[optB88-vdW//r2SCAN+rVV10] amorphous Al2O3 with 7.2 OH per nm², MoO2Cl2 adsorbed on a full inhibitor layer of methanethiol (bound by MeSH + OH* → CH3S* + H2O; 4.5 per nm²), 1.11 nm² cell (remark: not checked against measurements; includes a rearrangement of the surface; one patch of a glass that a learned potential made; the slab has a lower form): E_ads of the molecule (negative = bound) = -1.16 eV
[r2SCAN+rVV10] clean ruthenium (0001) surface, HfCl4 adsorbed on a full inhibitor layer of butanal (bound by butanal → C4H7O* + ½ H2; 3.8 per nm²), less one molecule per cell,, slab cell with a surface area of 1.57 nm² (remark: not checked against measurements; the inhibitors move aside, over an unknown barrier): E_ads of the molecule (negative = bound) = -2.58 eV
[optB88-vdW//r2SCAN+rVV10] clean tungsten (110) surface, (tert-butylimido)tris(dimethylamido)tantalum adsorbed on a full inhibitor layer of butanethiol (bound by BuSH → C4H9* + S* + ½ H2; 2.7 per nm²), less one molecule per cell,, slab cell with a surface area of 1.48 nm² (remark: not checked against measurements; the inhibitors move aside, over an unknown barrier): E_ads of the molecule (negative = bound) = -1.00 eV
[optB88-vdW//r2SCAN+rVV10] amorphous SiO2 with 4.1 OH/nm², NH3 adsorbed on a full inhibitor layer of (dimethylamino)trimethylsilane (bound by SiMe3(NMe2) + H* → SiC3H9* + C2H7N; 2.8 per nm²), slab cell with a surface area of 1.45 nm² (remark: r2SCAN+rVV10 missed its lab check on layers' densities and losses; one patch of a glass that a learned potential made; the slab has a lower form): E_ads of the molecule (negative = bound) = -0.39 eV
[HSE06-D3(BJ)//r2SCAN+rVV10] amorphous HfO2 with 6.7 OH/nm², 1,3-dimethylimidazol-2-ylidene adsorbed, slab cell with a surface area of 1.19 nm² (remark: not checked against measurements; one patch of a glass that a learned potential made): E_ads of the molecule (negative = bound) = -1.81 eV
[r2SCAN+rVV10] clean (100)-oriented TiN surface, tricarbonyl(trimethylenemethane)ruthenium adsorbed on a full inhibitor layer of trichloro(propyl)silane (bound by Si(nPr)Cl3 → SiC3H7Cl2* + Cl*; 1.7 per nm²), slab cell with a surface area of 1.78 nm² (remark: not checked against measurements): E_ads of the molecule (negative = bound) = -1.15 eV
[optB88-vdW//r2SCAN+rVV10] amorphous Si3N4 with 4.3 NH2 and 4.3 NH per nm², 1,2-ethanedithiol adsorbed, 1.16 nm² cell (remark: not checked against measurements; one patch of a glass that a learned potential made; the slab has a lower form): E_ads of the molecule (negative = bound) = -0.89 eV
[rev-vdW-DF2//r2SCAN+rVV10] clean molybdenum (110) surface, Mo(CO)6 adsorbed on a full inhibitor layer of bis(dimethylamino)dimethylsilane (bound by SiMe2(NMe2)2 → SiC6H17N2* + ½ H2; 2.0 per nm²), less one molecule per cell,, slab cell with a surface area of 1.54 nm² (remark: not checked against measurements): E_ads of the molecule (negative = bound) = -0.51 eV
[rev-vdW-DF2//r2SCAN+rVV10] bare Cu(111), HfI4 adsorbed on a full inhibitor layer of pyridine (bound by pyridine → C5H4N* + ½ H2; 4.7 per nm²), 1.48 nm² cell (remark: not checked against measurements): E_ads of the molecule (negative = bound) = -0.57 eV
[rev-vdW-DF2//r2SCAN+rVV10] clean cobalt (0001) surface, HfCl4 adsorbed on a full inhibitor layer of butanethiol (bound by BuSH → C4H9S* + ½ H2; 6.1 per nm²), less one molecule per cell,, slab cell with a surface area of 1.47 nm² (remark: not checked against measurements): E_ads of the molecule (negative = bound) = -0.38 eV
[r2SCAN+rVV10] amorphous MoO3 with 4.1 OH/nm² (model of the native oxide on Mo), (dimethylamino)trimethylsilane adsorbed, slab cell with a surface area of 1.46 nm² (remark: not checked against measurements; a lower, reacted state exists; an electron probably moves on adsorption; one patch of a glass that a learned potential made; the adsorbed molecule is an ion): E_ads of the molecule (negative = bound) = -0.92 eV
[r2SCAN+rVV10] clean platinum (111) surface, dichlorobis(cyclopentadienyl)hafnium adsorbed, slab cell with a surface area of 1.07 nm² (remark: a lower, reacted state exists; its electronic state is in doubt): E_ads of the molecule (negative = bound) = -1.65 eV
[rev-vdW-DF2//r2SCAN+rVV10] θ-TaN(0001), with a full layer of NH in the places of the next N, H2 adsorbed, 0.89 nm² cell (remark: not checked against measurements; its electronic state is in doubt): E_ads of the molecule (negative = bound) = -0.05 eV